CoMgV₄O₈ (F4̄3m), lattice fixed to that of CoMgCr₄O₈ by AM05 → net magnetization 0.47 μB per atom
TiIr₃O₈ (P2/m) by r²SCAN → DOS within ~0.4 eV of E_F 0.392 states/eV per atom
GeHf₂O₆ (C2) by GGA-PBEsol → average electron effective mass 0.63 m_0
In₅P₃As₂ (R3m) by PET-OMat-S (machine-learned potential) → ΔH_f -0.23 eV/atom